DFT results

We ran transition-state theory on r2SCAN+rVV10 (no better than guessing on published processes) on the initial uptake of tricarbonyl(2,3-dimethylbutadiene)ruthenium after the inhibitor bis(dimethylamino)dimethylsilane (100 Pa; a full layer wherever it stays) on clean Ru(0001) vs. a-Si₃N₄ bearing 4.3 NH₂/nm² and 4.3 NH/nm² (precursor at 10 Pa) (remark: this method missed its lab check on sticking probabilities; first steps on ideal surfaces, not a film's selectivity; one patch of a glass that a learned potential made; the slab has a lower form; this approach missed its lab check on selectivity; uptake on Ru(0001) may be too high) and found that its lg of the substrate-to-substrate uptake rate ratio, Ru(0001) divided by Si₃N₄, T = 150 °C is 1.3, its lg of the substrate-to-substrate uptake rate ratio, Ru(0001) divided by Si₃N₄, T = 250 °C is 0.6 and its lg of the substrate-to-substrate uptake rate ratio, Ru(0001) divided by Si₃N₄, T = 350 °C is 0.1.